Computed values

| formula | system | method | remark | result |
|---|---|---|---|---|
| IrH(CO)4 + HCOOH → Ir(HCOO)(CO)4 + H2 (gas-phase protonolysis) | - | ωB97X-D3(BJ) | - | length of the newly formed Ir–O bond in the first product 2.07 angstrom; first-product Mayer bond order for the newly created Ir–O bond 0.54; Hirshfeld atomic charge of iridium in product 1 0.11 e; newly formed H–H bond length in the second product 0.76 angstrom; Mayer bond order of the newly formed hydrogen–hydrogen bond in the second product 1.00 |
| gaseous Ir(OMe)⁻ | doublet, anion of: methoxoiridium | ωB97X-D3(BJ) | a ground state's spin is unsure | iridium–oxygen distance 1.945 angstrom |
| gaseous IrO3⁻ | triplet, anion of: iridium trioxide | ωB97X-D3(BJ) | - | center-to-ligand Ir-O separation 1.739 angstrom; angle O-Ir-O 120 degrees |
| gaseous Ir(hfac)(CO)2 | name: dicarbonyl(hexafluoroacetylacetonato)iridium | ωB97X-D3(BJ) | - | center-to-ligand Ir-O separation 2.053 angstrom; center-to-ligand Ir-C separation 1.851 angstrom; angle C-Ir-C 90 degrees; smallest ∠(C–Ir–O) 91 degrees; largest ∠C–Ir–O 179 degrees; angle O-Ir-O 88 degrees |